GeBiSbTe4, two-dimensional (2D) nanosheet
functional: PBE+rVV10L
remark: doubtful
E_vac − E_CBM: 4.28 eV

ordered Mg0.5Cd0.5Cl2, two-dimensional (2D) nanosheet, uniaxial strain εyy = -1%, y in-plane and ⊥ shortest lattice vector
functional: PBE+D3(BJ)
E_vac − E_CBM: 3.45 eV

BiCl3, sheet, -0.8% uniaxial strain in its plane, at right angles to a shortest lattice vector
functional: HSE06 hybrid DFT
E_vac − E_CBM: 4.23 eV

ordered In0.5Ga0.5Te, two-dimensional (2D) nanosheet
functional: HSE06 hybrid DFT
E_vac − E_CBM: 3.89 eV

Li4OI2, two-dimensional (2D) nanosheet, in-plane εxx = εyy = +0.75%
functional: DFT-LDA
E_vac − E_CBM: 1.98 eV

GaTe, two-dimensional (2D) nanosheet, uniaxial strain εyy = +6%, y in-plane and ⊥ shortest lattice vector
functional: WC
E_vac − E_CBM: 4.27 eV

MoTe2, sheet
functional: r2SCAN meta-GGA
E_vac − E_CBM: 3.94 eV

SnSe, two-dimensional (2D) nanosheet
functional: DFT-LDA
E_vac − E_CBM: 3.74 eV

MgI2, two-dimensional (2D) nanosheet
functional: r2SCAN+rVV10
E_vac − E_CBM: 2.42 eV

TiS2, two-dimensional (2D) nanosheet, lattice parameters set to TiSe2 values
functional: HSEsol
E_vac − E_CBM: 5.46 eV

BiLiCl4, two-dimensional (2D) nanosheet
functional: GGA-PBE
E_vac − E_CBM: 4.27 eV

BiSbSe3, two-dimensional (2D) nanosheet, in-plane εxx = εyy = +4.8%
functional: HSE03
remark: doubtful
E_vac − E_CBM: 5.56 eV

Sb2Se3, two-dimensional (2D) nanosheet
functional: GGA-PBE
E_vac − E_CBM: 4.96 eV

SnGeO2, sheet
functional: DFT-LDA
E_vac − E_CBM: 4.13 eV

MoS2, two-dimensional (2D) nanosheet
functional: GGA-PBE
E_vac − E_CBM: 4.22 eV

ordered GeSe0.5Te0.5, two-dimensional (2D) nanosheet, in-plane εxx = εyy = +0.5%
functional: rev-vdW-DF2
E_vac − E_CBM: 3.87 eV

CdI2, two-dimensional (2D) nanosheet, in-plane εxx = εyy = +2%
functional: HSE06@PBE
E_vac − E_CBM: 3.53 eV

ordered Hf0.5Zr0.5Se2, two-dimensional (2D) nanosheet, in-plane εxx = εyy = +3%
functional: DFT-LDA
E_vac − E_CBM: 5.28 eV

SnI2, two-dimensional (2D) nanosheet
functional: GGA-PBEsol
E_vac − E_CBM: 3.87 eV

GeO, two-dimensional (2D) nanosheet
functional: PW91
E_vac − E_CBM: 3.23 eV

MoSSe, two-dimensional (2D) nanosheet
functional: GGA-PBE
remark: doubtful
E_vac − E_CBM: 4.46 eV

Bi2PbSe4, two-dimensional (2D) nanosheet, uniaxial strain εyy = +2%, y in-plane and ⊥ shortest lattice vector
functional: GGA-PBE
E_vac − E_CBM: 5.14 eV

BiSb3Se6, sheet, +1.5% biaxial strain in its plane
functional: WC
E_vac − E_CBM: 5.36 eV

ordered AlSe0.5S0.5, two-dimensional (2D) nanosheet
functional: HSE06@PBE
remark: doubtful
E_vac − E_CBM: 3.73 eV

PdPtS4, two-dimensional (2D) nanosheet, in-plane εxx = εyy = +3%
functional: rev-vdW-DF2
E_vac − E_CBM: 5.19 eV

Hf3Se5S, sheet, +2.4% biaxial strain in its plane
functional: GGA-PBE
E_vac − E_CBM: 4.88 eV

BAs, two-dimensional (2D) nanosheet
functional: GGA-PBEsol
E_vac − E_CBM: 4.22 eV

PtSnS2Se2, two-dimensional (2D) nanosheet
functional: HSE03
E_vac − E_CBM: 4.62 eV

PtS2, two-dimensional (2D) nanosheet
functional: HSE06 hybrid DFT
E_vac − E_CBM: 4.43 eV

InS, two-dimensional (2D) nanosheet, uniaxial strain εyy = +3.2%, y in-plane and ⊥ shortest lattice vector
functional: DFT-LDA
E_vac − E_CBM: 4.81 eV

Ga5InTe6, two-dimensional (2D) nanosheet, in-plane εxx = εyy = -2.4%
functional: r2SCAN+D3(BJ)
E_vac − E_CBM: 3.40 eV

SnBa3O4, two-dimensional (2D) nanosheet, lattice parameters set to Sr3SnO4 values
functional: GGA-PBE
remark: doubtful
E_vac − E_CBM: 2.46 eV